When Si in dilute solid solution in C3 Mo2 Ta2 (C2/m, no. 12) is calculated with r²SCAN, the E_sol(Si_Ta) is 2.85 eV, the enthalpy of solution of Si substituting for Ta at the solubility limit is 3.93 eV and the misfit volume of substitutional silicon on the tantalum sublattice is -3.9 Å3.